Calculated properties

Compound & Space group & System & Method & Near-Fermi-level density of states (DOS, window half-width ≈ 0.4 eV) [states/eV per atom] \\
\hline
MgYPd5P2 & #123 & neutral interstitial oxygen (O_i), calculated in a cell of 36 atoms & DFT-r2SCAN & 0.270 \\
Y2BiO2 & #139 & yttrium-site indium (In_Y), 1 out of 10 & mBEEF & 0.129 \\